Computed values

At the ωB97M-V//ωB97X-D3(BJ) level, gaseous CH2OCHO (remark: not checked against measurements) shows an adiabatic IE of 7.76 eV. According to r²SCAN-D4//ωB97X-D3(BJ), the gas-phase reaction WCl5 + SiF(OSiH3)3 → WCl4F + SiCl(OSiH3)3 (second reactant: a molecular model of a fluoride; surface modeled: silica) (remark: not checked against measurements; strong spin-orbit coupling is left out) has an enthalpy of the doublet transition state relative to the separated reactants at 298 K of 68.9 kJ mol⁻¹.